Computed values

An Al atom (in C2H6Al; bonded to 2 C, and to 2 O of the surface) of the adsorbed product of the step O-SiMe3* + AlMe3 → O-AlMe2* + SiMe4 (earlier: SiMe3(NMe2) binds at O-H and loses NMe2 as HNMe2) on α-cristobalite SiO2(101) slab with single (Q3) silanols at a coverage of 4.9 nm⁻² (surface concentration Γ = 0.61 nm⁻²) was studied in r2SCAN+rVV10 (remark: the product may have lower forms), where its d(Al–C) equals 1.96 Å, its shortest Al–O_surf bond distance equals 1.75 Å, its longest adsorbate–surface Al–O bond equals 1.99 Å and its height along the surface normal, measured from the adsorbate-free slab's topmost heavy atom equals 0.9 Å.

Within r2SCAN+rVV10, an Al atom (in CH3Al; bonded to C, and to O and 2 Ir of the surface) of reacted AlHMe2 (split into CH3Al (on Ir and O), H (on Ir) and CH3 (on O)) on Ir(111)-(2×2)-O (θ = 1/4, fcc sites) (surface concentration Γ = 0.98 nm⁻²) (remark: other products may be lower) is found to have a d(Al–C) of 1.94 Å, a bond length between adsorbate Al and surface O of 1.80 Å, a shortest Al–Ir_surf bond distance of 2.50 Å, a longest adsorbate–surface Al–Ir bond of 2.55 Å and a height along the surface normal, measured from the adsorbate-free slab's topmost heavy atom of 0.9 Å.

An Al atom (bonded to 2 C and Cl, and to Co of the surface) of intact adsorbed AlMe2Cl on clean Si-Co-Si trilayer-terminated CoSi2(111) (surface concentration Γ = 0.91 nm⁻²) was studied in r2SCAN+rVV10 (remark: at best metastable, as a reacted form is lower), where its d(Al–C) equals 1.98 Å, its d(Al–Cl) equals 2.44 Å, its bond length between adsorbate Al and surface Co equals 2.56 Å and its height along the surface normal, measured from the adsorbate-free slab's topmost heavy atom equals 2.0 Å.

Within r2SCAN+rVV10, an Al atom (bonded to 2 C and Cl) of gaseous chlorodiethylaluminium (AlEt2Cl) (isolated, in vacuum) is found to have a d(Al–C) of 1.95 Å and a d(Al–Cl) of 2.11 Å.

Within r2SCAN+rVV10, an Al atom (in CH3Al; bonded to C, and to 4 Mo of the surface) of reacted AlHMe2 (split into CH3Al (on Mo), H (on Mo) and CH3 (on Mo)) on clean Mo(110) (surface concentration Γ = 0.89 nm⁻²) (remark: other products may be lower) is found to have a d(Al–C) of 1.95 Å, a shortest Al–Mo_surf bond distance of 2.64 Å, a longest adsorbate–surface Al–Mo bond of 3.01 Å and a height along the surface normal, measured from the adsorbate-free slab's topmost heavy atom of 2.1 Å.